PET-OMat-S (machine-learned potential) run on monoclinic Au2PdSb2Sn2 (#12) finished: modulus of rigidity (Hill average) = 19.10 GPa, VRH Young's modulus = 52.68 GPa, ν_H = 0.379, v_L (polycrystal) = 3.177 km/s, transverse elastic wave velocity in the polycrystal = 1.403 km/s, elastic Debye temperature θ_D = 163.5 K
WC run on rhombohedral HgK4P2(11-20) surface (#166), film 14.0 angstroms in thickness finished: electron affinity χ = 1.48 eV
HISS run on tetragonal CaRuY2(110) surface (#123), film 7.2 angstroms in thickness finished: mean density of states in a window of roughly ±0.2 eV centred on E_F = 0.873 states/eV per atom
r2SCAN run on 24R-SiC (R3m), Re substituting for Si (site 6 of 8), 4.17% Re (remark: doubtful: the moment doesn't fit the electron count, so bands are partly filled on this k-mesh) finished: theoretical maximum gap around the Fermi energy = 0.544 eV, theoretical occupied-unoccupied gap = 0.000 eV; vs measured: undoped SiC (24R, R3m): band gap 2.73 eV (indirect, exciton energy gap, free-exciton binding energy not added, low temperature, optical absorption and luminescence)
LAK run on LiAlO2 (I41/amd), (110) surface, 9.6 Å film finished: electron affinity χ = 1.73 eV
PBEsol run on Co3Cu4 (R3m) (remark: without LO-TO splitting) finished: highest-frequency Γ mode without LO–TO splitting = 310 1/cm
HSEsol run on tetragonal Au2BaO2 (#141) finished: theoretical maximum gap around the Fermi energy = 2.396 eV, theoretical occupied-unoccupied gap = 2.396 eV
r²SCAN+SOC run on rhombohedral As2BaHf(11-20) surface (#166), film 8.0 angstroms in thickness finished: electron affinity χ = 2.93 eV
r2SCAN run on trigonal CInTiV (#164), neutral missing vanadium atom, 32-atom cell, μ_i = μ_i(pure element) finished: formation enthalpy = 2.88 eV
r2SCAN run on rhombohedral H4La2Po (#166), neutral interstitial La, 49-atom cell, μ_i = μ_i(pure element) finished: formation enthalpy = 4.09 eV
HISS run on trigonal BaP2Pd2Sr(11-20) surface (#164), film 4.1 angstroms in thickness finished: mean density of states in a window of roughly ±0.2 eV centred on E_F = 0.329 states/eV per atom
PBEsol run on In3GaAl2Sb6 (Pmm2), Ge substituting for Sb (site 3 of 4), 1 in 24 (remark: doubtful) finished: ΔE_sub = 0.56 eV